Q: What does DFT-HSE06 give for a pair made of a substitutional N impurity at the O site and a H interstitial defect in anatase titania (space group I41/amd) (charge +1, spin 1/2, about Cs symmetry, nucleus: N with 1 H at 1.03 Å and 3 Ti at 2.07 to 2.47 Å, part of the defect and with the most spin) (remark: this charge is never the stable one)?
A: The net p spin on the atom (in its PAW sphere) is 0.534 electrons.

Task: estimate the DFT-HSE06 result for a substitutional Co impurity at the Hf site in m-hafnia (charge +2, spin 3/2, about C1 symmetry, nucleus: O with 1 Co at 1.90 Å and 3 Hf at 2.17 to 2.29 Å, 1.9 Å from the atom with the most spin) (remark: a lower, rearranged state exists; the ground state is unsure).
Answer: net p spin on the atom (in its PAW sphere) -0.063 electrons